Computed values

| compound | space group | method | ρ_calc [g/cm^3] | mean nearest-neighbor separation [Å] | length of lattice vector a [Å] | b-axis length [Å] | c-axis length [Å] | mean distance d_avg of the 4 nearest atoms from the Bi site [Å] |
|---|---|---|---|---|---|---|---|---|
| Sn4BiAs2 | P1 | PBEsol | 6.617 | 2.750 | 7.120 | 7.293 | 8.426 | 3.101 |